{"formula": "CuAu-I ordered In0.5Ga0.5As", "sg": "P-4m2", "case": "Hf-for-Ga substitution, In and Ga in alternate (001) planes (the real alloy is mostly random), charge +1, atom: Ga with 4 As at 2.46 to 2.50 Å, 4.2 Å from the defect", "xc": "HSE06 ΔSCF on r²SCAN geometries", "remark": "such values missed their lab check, which had only other elements; one k-point can split like atoms by about 0.3 eV", "Ga 2p core-level shift relative to the perfect crystal [eV]": 0.25}
{"formula": "otherwise hydrogen-covered silicon (110) face", "case": "band of the umbrella of SiH3 bonded to Ge (2 modes per cell) at the reacting site after the step Si2H6(g) → SiH3* + SiH3* (at two bonded surface atoms (bare Ge and bare Ge)), cell covering 1.3 square nanometres", "xc": "r²SCAN+rVV10", "remark": "the product may have lower forms", "harmonic vibrational frequency of the band's lowest mode [1/cm]": 852, "ω_harm (highest mode of the band) [1/cm]": 874, "harmonic frequency (E ⊥ surface) [1/cm]": 874, "band position (harmonic, electric vector parallel to the surface) [1/cm]": 852}
{"formula": "alpha-Al2O3", "sg": "R-3c", "case": "interstitial Zn, charge +2", "xc": "DFT (PBEsol)", "on-site IFC of Zn (softest axis) [eV/Å²]": 14.1, "intermediate principal on-site spring constant k_mid of zinc [eV/Å²]": 14.1, "on-site IFC of Zn (stiffest axis) [eV/Å²]": 28.0}
{"formula": "N2OSi2", "sg": "Cmc21", "case": "Mo interstitial", "xc": "r²SCAN with HSE06 band edges", "remark": "a lower state may be missing; less sure for a partly filled d or f shell; the host's gap may be too narrow", "(+/0) donor level above the valence band [eV]": 4.00, "(+/0) donor level below the conduction band [eV]": 2.62, "(0/−) acceptor level above the valence band [eV]": 4.25, "(0/−) acceptor level below the conduction band [eV]": 2.37}
{"formula": "adsorbate-free Ir (111) facet", "case": "Cl atom (in Cl2Si; bonded to Si) of reacted SiHCl3 (split into Cl2Si (on Ir), H (on Ir) and Cl (on Ir)), adsorbed at an areal density of 0.98/nm²", "xc": "r²SCAN ΔSCF on r²SCAN+rVV10 geometries", "remark": "its lab check passed, but had no case like this; other products may be lower", "Cl 2p3/2 core-level binding energy relative to E_F (calibrated against one experimental peak) [eV]": 199.09}
{"formula": "fluorinated wurtzite ZnO(10-10) with 11.9 F/nm²", "case": "ligand transfer F* + Zn(CH3)2 → CH3* + ZnF(CH3), which hands CH3 to a top Zn atom (originally bonded to 4 F and 1 O), simulation cell with a 1.34 nm² cross-section parallel to the surface", "xc": "rev-vdW-DF2//r²SCAN+rVV10", "remark": "not checked against measurements; other bonds change too; the surface is metastable, as it has a lower form", "reaction energy from the separated reactants to the separated products [eV]": 0.37, "ΔE_rxn (separated reactants → adsorbed products, before desorption) [eV]": -0.73, "E_des of the gaseous product [eV]": 1.10}
{"formula": "Ti(N(CH3)2)Cl2 adsorbed on Al-terminated γ-TiAl(110)", "xc": "optB88-vdW//rev-vdW-DF2", "remark": "the same calculation in rev-vdW-DF2 missed its lab check", "formation energy with Ti(s), CH4(g), NH3(g), HCl(g) and H2(g) as reference species [eV]": -3.44}
{"formula": "Mg2Ir5BeB2", "sg": "P4/mbm", "case": "r2SCAN structure", "xc": "LAK", "mean Fermi velocity v_F [×10⁵ m/s]": 7.00}
{"formula": "gas-phase reaction [LaCl3]2 → 2 LaCl3", "xc": "a collision-limit estimate on PBE0-D3(BJ)", "remark": "not checked against measurements", "log10 of the upper-bound first-order rate constant (s⁻¹) in the high-pressure limit at 200 °C": -1.8, "log10 of the upper-bound first-order rate constant (s⁻¹) in the high-pressure limit at 300 °C": 1.9, "log10 of the upper-bound first-order rate constant (s⁻¹) in the high-pressure limit at 400 °C": 4.5}
{"formula": "Co", "sg": "P63/mmc", "case": "decohesion at a (0001) layer of nickel atoms substituting for cobalt, Ni areal density 4.78 nm⁻², i.e. 1 per 4 in-plane primitive cells, uncharged cell, interlayer spacing 1.98 Å at the cut", "xc": "r²SCAN on rescaled PBEsol geometries", "remark": "not checked against measurements", "relaxed cleavage energy (sum over both faces) [J/m²]": 4.39}
{"formula": "SiOH adsorbed on the Mo(111) surface", "xc": "rev-vdW-DF2", "remark": "this method missed its lab check", "formation energy referenced to gas-phase H2O, SiH4 and H2 [eV]": -2.70}
{"formula": "cyclo[CH2CH2CH2CH2CH2CH2CH2CH]* on Al/Ir-terminated IrAl(110)", "xc": "optB88-vdW//rev-vdW-DF2", "remark": "the same calculation in rev-vdW-DF2 missed its lab check", "ΔE_form (ref. CH4(g) and H2(g)) [eV]": 5.37}
{"formula": "CH2C(CH)O adsorbed on Rh(111)", "xc": "rev-vdW-DF2", "net charge of the adsorbed species by Bader analysis [e]": -0.57, "ΔΦ upon adsorption (1 adsorbate per 1.01 nm²) [eV]": -0.31, "highest-frequency harmonic mode of the adsorbate [1/cm]": 3108}
{"formula": "the reaction CH3F* → CH3* + F* on Al-terminated Al3Ta(110)", "xc": "harmonic transition-state theory on r²SCAN+rVV10//rev-vdW-DF2", "remark": "the same calculation in rev-vdW-DF2 missed its lab check on barriers", "200 °C forward rate constant, log10(k/s⁻¹)": 8.1, "300 °C forward rate constant, log10(k/s⁻¹)": 8.9, "400 °C forward rate constant, log10(k/s⁻¹)": 9.6, "log10 of the reverse rate constant in s⁻¹ at 300 °C, per site at unit coverages": -10.8, "log₁₀ of the surface reaction probability per collision from the gas phase at 300 °C": -3.1}
{"formula": "wurtzite AlN", "sg": "P63mc", "case": "Ge-for-N substitution, lowest-energy structure taken separately for each charge", "xc": "HSE06 hybrid DFT", "remark": "not checked against measurements", "(0/−) acceptor level above the valence band [eV]": 2.93, "pressure coefficient of the (0/-1) transition level relative to the valence band maximum [meV/GPa]": 10, "d[E_C − ε(0/-1)]/dP [meV/GPa]": 34}
{"formula": "hydroxylated (-111) surface of monoclinic HfO2 with 2.3 terminal and 2.3 bridging OH groups per nm²", "case": "O atom (in C6H18HfN3O3; bonded to C, O and Hf) of the adsorbed product of the step O-Hf(NMe2)3* + O3 → O-Hf(NMe2)2(NMeCH2-OOOH)* (earlier: Hf(NMe2)4 binds at O-H and loses NMe2 as HNMe2), adsorbed at an areal density of 0.76/nm²", "xc": "r²SCAN on r²SCAN+rVV10 geometries", "remark": "the product may have lower forms; less sure, as electrons probably drifted into a level that the hole pulls down", "final-state Bader charge of O, including the core-hole charge [e]": -0.45, "screening electrons gained by the adsorbate with the core hole (Bader count, which overstates charge transfer)": 0.19}